DFT results

Formula & Case & Functional & Remark & σ$_{peak}$ (O K-edge absorption, 1st of 2 peaks) [Mb] & O K-edge absorption cross section at the 2nd of 2 peaks [Mb] \\
\hline
reduced-density amorphous InGaZnO$_{4}$ (ρ = 5.24 g cm⁻³) & O atom (of a hydroxyl; neighbours Zn at 1.95 Å (which has 4 O), Zn at 2.07 Å (4 O), In at 2.35 Å (6 O); H at 0.969 Å; 0.97 Å from the defect) at interstitial H (charge +1; as a hydroxyl; nearest metals Zn at 2.4 Å, Zn at 2.5 Å, In at 2.7 Å, Ga at 3.5 Å and In at 3.6 Å), broadened by 1 eV, energy scale aligned to the experimental peak of ZnO & LAK with a full core hole on r2SCAN geometries & not checked against measurements; a learned potential made the glass & 1.18 & 1.12 \\